Calculated properties

1. melt-quenched amorphous InGaZnO₄ (quench rate 270 K/ps), Zn atom (bonded to 4 O; 3.38 Å from the defect) at an O vacancy holding one H (charge -1; as H on metal; the missing O was bonded to 2 In and 2 Ga; nearest metals Ga at 2.1 Å, In at 2.4 Å, Ga at 2.4 Å, In at 2.8 Å and In at 3.2 Å): HSE06 on r2SCAN geometries (remark: such values missed their lab check; a learned potential made the glass; it may ionize in a larger cell; metals trap two of the electrons, and in HSE06 such forms are almost never as stable as charge +1; includes a lasting rearrangement of the glass) C_Q(⁶⁷Zn) 16.7 MHz
2. non-crystalline In–Ga–Zn oxide with [In]:[Ga]:[Zn] = 1:3:6, Zn atom (bonded to 4 O; 3.75 Å from the defect) at an O vacancy (charge +2; the missing O was bonded to 1 In and 2 Zn; nearest metals In at 2.3 Å, Zn at 2.6 Å, Zn at 2.9 Å, Zn at 2.9 Å and Zn at 3.1 Å): r²SCAN (remark: such values missed their lab check; a learned potential made the glass) C_Q(⁶⁷Zn) 17.3 MHz, quadrupole asymmetry parameter η 0.60
3. amorphous In-Ga-Zn oxide (In:Ga:Zn = 1:1:2), Zn atom (bonded to 4 O; to 5 O without the defect; 2.32 Å from the defect) at an O vacancy (charge +2; the missing O was bonded to 1 In and 3 Zn; nearest metals Zn at 2.0 Å, Zn at 2.0 Å, Zn at 2.3 Å, In at 2.4 Å and In at 3.3 Å): r²SCAN (remark: such values missed their lab check; a learned potential made the glass; includes a lasting rearrangement of the glass; the sign means little, as η is near 1) C_Q(⁶⁷Zn) -16.2 MHz, quadrupole asymmetry parameter η 0.98
4. non-crystalline In-Zn oxide of metal composition In:Zn = 1:3, Zn atom (bonded to 4 O and 1 H; to 5 O without the defect; 1.86 Å from the defect) at interstitial H (charge -1; as H on metal; nearest metals Zn at 1.6 Å, Zn at 1.9 Å, In at 2.9 Å, Zn at 3.0 Å and Zn at 3.0 Å): HSE06 on r2SCAN geometries (remark: such values missed their lab check; a learned potential made the glass; usually not the lowest form at this charge) C_Q(⁶⁷Zn) -4.0 MHz